We ran PBEsol+D3(BJ) on a freestanding sheet of bismuth telluroiodide (BiTeI) [P3m1, trigonal] (2-layer slab) (remark: doubtful) and found that its ionization energy is 5.8 eV.

When a freestanding sheet of germanium monoxide (GeO) [P4/nmm, tetragonal] (2-layer slab) is calculated with r2SCAN+rVV10, the cleavage energy is 0.6 J/m2.

When Na_{K} (10-fold site) in Hg1 K4 P2 [R-3m, rhombohedral] (1/16 substitution) is calculated with LDA, the substitution energy is 0.3 eV.

We ran PBE on the (11-20) face of Ir1 Ru1 [R-3m, rhombohedral] (4.1 Å thick layer) and found that its work function is 4.7 eV.

When Al5 Cu2 Nb2 Rh5 [P4mm, tetragonal] is calculated with PBEsol, the density of states within about 0.4 eV of the Fermi level is 0.445 states/eV per atom.

When Ni2InSb [Pmn21] is calculated with vdW-DF (remark: doubtful: it relaxed to a cell whose proportions differ from the given one's by over 8%), the formation energy is 0.0 eV/atom.

We ran PBE on the (11-20) surface of Al5PAs3Sb [R3m] (8.2 Å film) and found that its surface energy is 0.6 J/m2.

We ran PBEsol on the (11-20) face of WC-type niobium nitride [P-6m2, hexagonal] (8.8 Å thick layer) and found that its work function is 4.2 eV. As measured, NbN (phase not stated) has a work function of 3.92 eV.

We ran PBEsol on C1 Hf1 N1 Nb1 [R3m, rhombohedral] and found that its lattice constant a is 3.166 Å and its lattice constant c is 15.58 Å.

When neutral V_{Zn} (site 2 of 4) in Cd2 Se3 Te3 Zn4 [P3m1, trigonal] (periodic cell with 36 atoms) is calculated with PBEsol, the mean outward shift of the defect site's first shell of neighbours is -0.217 Å and the largest shift of a host atom is 0.287 Å.

We ran HSE06@PBE on MgBe2As2 [P-3m1] and found that its theoretical widest gap near the Fermi level is 0.972 eV and its theoretical gap between filled and empty levels is 0.972 eV.

When a freestanding sheet of Ga2 Se1 Te1 is calculated with SCAN (remark: doubtful), the electron affinity is 3.9 eV.